C8H8BrNSe2 (P21, #4) (P = 2 GPa) was studied in HISS, where its theoretical band gap equals 2.07 eV.
Within PBEsol, PbMg7 (P-6m2, #187) is found to have a volume of 23.1 Å³ per atom.
NbTe (P63/mmc, #194) was studied in AM05, where its bulk modulus equals 130 GPa.
Within r²SCAN, MnCoZn6 (Fm-3m) is found to have a mean distance to the nearest neighbour of 2.658 Å, a lattice constant a of 7.517 Å and a mean distance from the Co site to its 12 nearest neighbours of 2.658 Å.
Within DD-RSH-CAM+SOC, Pt2SnS3Se3 (P3m1, #156) (-1.6% equibiaxial strain in (0001)) is found to have a theoretical smallest direct gap of 1.538 eV.
Within HSE06, C40 CrSi2 (+0.75% equibiaxial strain in (0001)) is found to have a theoretical band gap of 1.39 eV. Experimentally, unstrained CrSi2 (P6222) has a band gap of 0.3 eV (approximate value).
CoAl2Nb (I4/mmm, #139) (in the ferromagnetic phase) was studied in rMS-RPBEl, where its net magnetic moment equals 0.33 μB per atom.
Ni4Ti3Ge4 (Immm, #71) (P = 9 GPa) was studied in LDA (remark: doubtful: the average over energy may be far from the value at the Fermi level itself, and can even change the other way), where its density of states within about 0.4 eV of the Fermi level equals 0.575 states/eV per atom.
Within PET-OMat-S (machine-learned potential), Cu2Au8Mn (C2/m, #12) (+0.75% equibiaxial strain in (100)) is found to have a volume of 16.7 Å³ per atom.
Within PBEsol, FeCo2Rh (C2/m) is found to have a net magnetic moment of 1.62 μB per atom.
CuAlPt2W2 (P21/m, #11) was studied in PET-OMAD-S (machine-learned potential), where its volume equals 14.5 Å³ per atom.
Al2CaSe2S2 (P-4, #81) was studied in r²SCAN, where its theoretical band gap equals 4.20 eV.
Within r²SCAN, HgCa2O3 (P-3m1, #164) is found to have a volume of 14.1 Å³ per atom.
Within r²SCAN, Cu2UP2 (P-3m1, #164) (+0.75% equibiaxial strain in (10-10)) is found to have a net magnetic moment of 0.40 μB per atom.
TiCaGe2O7 (C2, #5) was studied in DD-RSH-CAM, where its theoretical band gap equals 6.79 eV.
Ni2Pd2Co (I4mm, #107) was studied in HSE06, where its theoretical band gap equals 0.00 eV.